Simulation summary

α-quartz O₂Si (P3₂21, trigonal), oxygen monovacancy next to fluorine on the oxygen site | r2SCAN meta-GGA (remark: the host may rearrange around F_O(0)) | binding energy for (F_O–V_O)× formed from F_O× + V_O× (positive means attraction) 0.67 eV